First-principles data

bimolecular surface reaction of MoO<sub>2</sub>Cl<sub>2</sub> and BH<sub>2</sub> adsorbates to MoO<sub>2</sub>Cl and BH<sub>2</sub>Cl adsorbates on the (111) face of molybdenum
functional: r2SCAN+rVV10//rev-vdW-DF2
remark: the same calculation in rev-vdW-DF2 missed its lab check; the saddle has no imaginary mode on a rigid slab; the barrier may be too low, as DFT didn't follow the whole path; the saddle is mainly another motion than the bond's breaking
activation energy relative to the separately adsorbed reactants: 1.76 eV

elementary step CCHCHC* + O* → CCHCC* + OH* on Co(0001)
functional: optB88-vdW//rev-vdW-DF2
remark: the same calculation in rev-vdW-DF2 missed its lab check
activation energy relative to the separately adsorbed reactants: 1.88 eV